Relaxed structures from a DFT study of MgZnO2 (Pmc21) with Zr on 12.5% of the Mg sites (2.6×10²¹ cm⁻³); ordered alloy, periodic array of neutral dopants, at the undoped r2SCAN lattice

They can include metastable forms, forms that only their symmetry keeps from distorting, and reference structures, such as a clean host or a free molecule. Many lattices were held, and may come from another functional.

A doped cell (7 Mg, 16 O, 8 Zn and 1 Zr atoms), relaxed in r2SCAN on the undoped crystal's lattice:
32
Lattice="0 -5.614 5.1527 0 5.614 5.1527 -6.5291 0 -5.1527" pbc="T T T"
O -4.876 -1.892 -1.976
Zn -4.856 -1.779 -0.005
Mg -3.32 0.936 0.005
Zn -4.848 3.7 -0.02
O -4.837 -3.729 0.619
O -3.227 -0.899 0.633
O -4.935 1.836 0.566
O -1.692 1.885 0.619
Zn -1.665 -3.744 2.537
Zn -4.864 1.87 2.537
Mg -3.26 -0.955 2.587
Mg -3.269 4.659 2.587
Zn -4.835 -3.719 2.694
Mg 0 -1.042 2.66
Zn -1.694 1.895 2.694
O 0 0.891 3.027
O -3.237 -4.717 3.21
O -1.653 -1.892 3.176
O -4.906 -1.829 3.158
O -3.292 0.896 3.21
O -1.623 3.785 3.158
Mg 0 0.951 5.05
Zn -1.673 -1.779 5.147
Zn -1.681 3.7 5.133
Mg -3.21 0.936 5.158
Zr 0 -4.645 5.289
O 0 -0.892 5.72
O -1.594 1.836 5.719
O -3.302 -0.899 5.786
O 0 4.672 5.812
Mg 0 -0.981 7.671
O 0 0.868 8.457

A doped cell (7 Mg, 16 O, 8 Zn and 1 Zr atoms), relaxed in r2SCAN on the undoped crystal's lattice:
32
Lattice="0 -5.614 5.1527 0 5.614 5.1527 -6.5291 0 -5.1527" pbc="T T T"
O -4.855 -1.812 -2.091
Zn -5.186 -1.932 -0.056
Mg -3.424 0.804 0.003
Zn -4.773 3.775 0.043
O -3.468 -1.057 0.576
O -4.894 1.912 0.593
O -4.725 -4.094 0.75
O -1.804 1.52 0.75
Mg -3.332 -0.966 2.538
Mg -3.197 4.648 2.538
Zn -1.671 -3.689 2.559
Mg 0 -0.959 2.594
Zn -4.858 1.925 2.559
Zn -4.825 -3.742 2.685
Zn -1.704 1.872 2.685
O -1.674 -1.812 3.062
O 0 0.939 3.134
O -3.202 -4.733 3.218
O -4.913 -1.874 3.22
O -3.327 0.881 3.218
O -1.616 3.74 3.22
Zn -1.343 -1.932 5.096
Mg 0 1.118 5.107
Zr 0 -4.533 5.205
Mg -3.105 0.804 5.156
Zn -1.757 3.775 5.196
O -3.061 -1.057 5.728
O -1.635 1.912 5.746
O 0 4.678 5.748
O 0 -0.61 5.856
Mg 0 -0.997 7.728
O 0 0.903 8.375
